| Crystal | System | Method | Remark | Result |
|---|---|---|---|---|
| single silver atom on the (111) face of aluminum | - | r2SCAN+rVV10 | this method missed its lab check on barriers | ΔE_hop, easy direction 0.076 eV |
| amorphous Al2O3 with 7.2 F per nm² | reaction F* + HfCl4 → Cl* + HfFCl3, 1.11 nm² cell | ωB97M-V//r2SCAN+rVV10 | r2SCAN+rVV10 missed its lab check on barriers; a higher saddle may lie on the way; a lower path may exist; one patch of a glass that a learned potential made; other bonds change too; the saddle may be that of another motion; the slab has a lower form | transition-state energy relative to the separated reactants -0.79 eV |
| gas-phase reaction Sn(NiPr2)4 → SnH(NiPr2)3 + iPrN=CMe2 | - | r2SCAN-D4//PBE0-D3(BJ) | not checked against measurements | one-step enthalpy of the transition state relative to the reactants at 298 K 217.2 kJ/mol |
| amorphous In-Zn mixed oxide with a molar In-to-Zn ratio of 1:2 | O atom (bonded to 3 In and 1 Zn; 3.84 Å from the defect) at interstitial H (charge +1; as a hydroxyl; nearest metals Zn at 2.5 Å, In at 2.5 Å, In at 2.7 Å, In at 2.7 Å and In at 2.8 Å) | r2SCAN meta-GGA | not checked against measurements; a learned potential made the glass; without the cell's charged background, about 0.2 eV higher per unit of positive charge; with the core hole its sign may differ | ΔEB(O 1s, initial state) with respect to the pristine-film O average -0.23 eV; initial-state contribution to the O 1s binding energy shift, referenced to the same atom with no defect present 0.07 eV |
| a-InGaZnO4 (low density, 5.53 g/cc) | In atom (with a share of the trapped electrons; neighbours O at 2.14, 2.18, 2.18 and 2.59 Å; nearest metal Zn at 2.64 Å; 2.88 Å from the defect) at an O vacancy holding one H (charge -1; as H on metal; the missing O was bonded to 1 Ga and 2 Zn; nearest metals Ga at 1.8 Å, Zn at 2.1 Å, Zn at 2.6 Å, In at 2.9 Å and Ga at 3.1 Å) | LAK ΔSCF on r2SCAN geometries | not checked against measurements; a learned potential made the glass; the structure isn't a minimum in HSE06; it may ionize in a larger cell; metals trap two of the electrons, and in HSE06 such forms are almost never as stable as charge +1; includes a lasting rearrangement of the glass; without the cell's charged background, about 0.2 eV higher per unit of positive charge | In 3d core-level binding energy shift relative to the In average in the defect-free film -0.70 eV |
| aqueous cleavage of the Si-N bond of Si(SiH3)(NH2)2-NHSiH3 (a cluster model of silicon-rich nitride) by water (helped by H3PO4) | 3 extra explicit H2O, [etchant] = 1 M, associative pathway | LC-ωPBE-D3(BJ)/SMD//B3LYP-D4 | this method missed its lab check; in ωB97M-V/SMD it lies below a neighboring minimum, so is no barrier from that side | ΔG_TS4 relative to the sum of the isolated reactants (H transfer, T = 25 °C) -35.0 kJ/mol |
| thermal ALD cycle Rh(CH2CHCH2)3 → purge → AlCl3 → purge → H2 → purge for RhAl on the Al/Rh-terminated (110) surface of RhAl | doses: 10 Pa for 2 s then 100 Pa for 10 s then 100 Pa for 10 s, with 5 s purges | a mean-field microkinetic model on rev-vdW-DF2 (worse than guessing on published processes) | this model missed its lab check; the model has no sink for the precursor's carbon, so any that stays limits growth; no growth of RhAl, with solid C favoured; that may be false, as this functional puts deposition too far uphill; not yet steady | net Al GPC at 100 °C 0.00 atoms/nm²; net Rh GPC at 100 °C 0.045 atoms/nm² |
| an O vacancy in amorphous In-Zn oxide (In:Zn = 1:5) | mean over samples, Fermi level at the conduction band minimum, against ½O2 | r2SCAN meta-GGA | a learned potential made the glass; not checked against measurements | sum of the lowest formation energy and the long-range migration barrier, charge +2 2.86 eV |
| reaction NH* + O* → OH* + N* on Mo/N-terminated β-Mo2N(001) | - | optB88-vdW//rev-vdW-DF2 | not checked against measurements | energy change of the surface reaction, each species adsorbed on its own 0.32 eV |
| bare, unpassivated (-111) surface of the monoclinic polymorph of HfO2 | C atom (in C2H3O2; bonded to 2 O and C) of reacted acetic acid (split into C2H3O2 (on Hf) and H (on O)), adsorption density 0.76 nm⁻² | r2SCAN on r2SCAN+rVV10 geometries | other products may be lower | ground-state partial charge on C from Bader analysis 1.65 e |
| single gas-phase pair of neutral H and Cu atoms | screened-to-unscreened ratio of the internuclear potential, for the lowest state found | scalar-relativistic r2SCAN | not checked against measurements | φ(r = 1.2 Å) -0.00661 |
| CN on Pt(111) | slab cell with a surface area of 1.29 nm² | r2SCAN+rVV10//rev-vdW-DF2 | - | adlayer energy of formation normalized per adsorbate, 0.8 adsorbates per nm², reference gases CH4, NH3 and H2 2.73 eV; adlayer energy of formation normalized per adsorbate, 3.1 adsorbates per nm², reference gases CH4, NH3 and H2 2.88 eV; adlayer energy of formation normalized per adsorbate, 4.7 adsorbates per nm², reference gases CH4, NH3 and H2 2.98 eV; adlayer energy of formation normalized per adsorbate, 6.2 adsorbates per nm², reference gases CH4, NH3 and H2 3.08 eV; adlayer energy of formation normalized per adsorbate, 7.8 adsorbates per nm², reference gases CH4, NH3 and H2 3.21 eV; adlayer energy of formation normalized per adsorbate, 9.3 adsorbates per nm², reference gases CH4, NH3 and H2 3.31 eV |
| sinoite (disilicon dinitride oxide) | hydrogen interstitial, charge -1, C1 symmetry, atom: the defect's H, with 1 Si as neighbours | r2SCAN meta-GGA | - | on-site force constant along the stiffest axis (all other atoms fixed) 14.3 eV/Å²; intermediate principal value of the onsite force-constant tensor Φii (all other atoms clamped) 5.57 eV/Å²; on-site IFC (softest axis, other atoms fixed) 3.62 eV/Å²; harmonic zero-point energy difference (H minus D) 74 meV |
| fcc Ir(100) with one adsorbed Ti atom per cell | 118 Å² surface cell | LAK + Boltzmann transport | the same calculation in r2SCAN missed its lab check | diffuse scattering fraction 1 - p (0 for specular scattering) 0.425; (ρ − ρ_bulk)·d per surface of a thick film 3.19 μΩ cm nm; per-defect diffuse scattering cross section 18.7 Å²; surface-defect resistivity increase times thickness, referred to the clean surface, per 1 nm⁻² of defects 1.41 μΩ cm nm |
| amorphous Si3N4 with 4.3×10¹⁴ cm⁻² NH2 and 4.3×10¹⁴ cm⁻² NH | (1,3-cyclohexadiene)(p-cymene)ruthenium adsorbed on a full inhibitor layer of acetic acid (bound by AcOH + NH2* → C2H3O2* + NH3; 4.3 per nm²), less one molecule per cell,, in-plane cell area 1.16 nm² | r2SCAN+rVV10 | not checked against measurements; one patch of a glass that a learned potential made; the slab has a lower form | energy change on adsorption of the intact molecule (negative if bound) -1.07 eV |
| monoclinic zirconium(IV) oxide | carbon interstitial, charge +3, spin 1/2, about C1 symmetry, nucleus: O with 1 C at 1.39 Å and 3 Zr at 2.26 to 2.32 Å, 1.39 Å from the atom with the most spin | HSE06 hybrid DFT | this charge is never the stable one | isotropic ¹⁷O hyperfine constant A_iso -23.8 MHz; axial component of the ¹⁷O hyperfine tensor, (A∥ − A_iso)/2 -13.6 MHz; ¹⁷O quadrupolar coupling constant CQ -7.56 MHz; EFG asymmetry parameter η 0.16; net spin within the atom's Voronoi cell 0.074 electrons; net s-electron spin within the atom's projector augmented-wave sphere 0.003 electrons |
| AlTi4N3 MAX phase | relaxed using the r2SCAN functional | r2SCAN meta-GGA | - | ⟨vF⟩ 3.16 ×10⁵ m/s |
| gaseous MnO3⁺ | triplet, rearranged, cation of: manganese trioxide | ωB97X-D3(BJ) | - | harmonic vibrational frequency of mode 1 of 6 (ascending order) 103 cm⁻¹; harmonic vibrational frequency of mode 2 of 6 (ascending order) 163 cm⁻¹; harmonic vibrational frequency of mode 3 of 6 (ascending order) 253 cm⁻¹; harmonic vibrational frequency of mode 4 of 6 (ascending order) 427 cm⁻¹; harmonic vibrational frequency of mode 5 of 6 (ascending order) 878 cm⁻¹; harmonic vibrational frequency of mode 6 of 6 (ascending order) 1400 cm⁻¹ |
| H-covered Si(100)-(2×1) at 1 ML (one H per dimer atom) | reaction Si-H* + Hf(NEtMe)4 → Si-NEtMe* + HfH(NEtMe)3 (ligand's swap with surface hydrogen), in-plane supercell area 1.18 nm² | HSE06-D3(BJ)//r2SCAN+rVV10 | not checked against measurements | overall energy barrier including desorption (largest rise from any state to a later one) 1.34 eV |
| clean Si0.5Ge0.5(001) surface with (2×1) periodicity | reaction GeH4(g) → GeH3* + H* (dissociative adsorption) at the two atoms of one dimer (bare Si and bare Si), in-plane supercell area 2.46 nm² | RPBE//r2SCAN+rVV10 | r2SCAN+rVV10 missed its lab check on barriers; one random arrangement of the alloy | energy barrier measured from the adsorbed state 0.39 eV; transition-state energy relative to the separated reactants 0.41 eV; reverse activation barrier Ea(rev) 2.12 eV |
| formation of O⁺ and CH2F by cleavage of the rearranged molecular ion CH2FO⁺ in the gas phase | parent molecule: fluoromethoxy radical | ωB97M-V//ωB97X-D3(BJ) | not checked against measurements; unsure, as CCSD(T) disagrees | dissociation energy at 0 K 11.04 eV |
| amorphous SiCN:H with a hydrogen content of 21 at.% (simulation cell Si46N32C26H28) | one He atom, transition state at the bottleneck of one simulation cell, in a ring of 9 Si, 4 C and 5 N atoms, centered 1.49 Å from the nearest atom of the unperturbed glass, shortest contact He–H 1.72 Å | r2SCAN+rVV10 | the glass is a bond-switching model | atoms-in-molecules (AIM) charge on helium -0.03 e; largest single-atom displacement of the glass network 0.52 Å; E_strain (glass) 0.15 eV |
| elementary step CHCHCHCCH* + * → CHCHCHC* + CH* on Si-terminated CoSi2(111) | - | r2SCAN+rVV10//rev-vdW-DF2 | the same calculation in rev-vdW-DF2 missed its lab check; the surface itself rearranges | activation energy from the adsorbed reactant 2.32 eV |
| single gas-phase pair of neutral Pd and Te atoms | lowest electronic state located, positive if the negative end points away from Te | scalar-relativistic r2SCAN | - | μ at 1.4 Å separation -0.17 D; μ at 1.5 Å separation -0.67 D; μ at 1.6 Å separation -0.98 D; μ at 1.8 Å separation -1.31 D; μ at 2 Å separation -1.47 D; μ at 2.2 Å separation -1.57 D |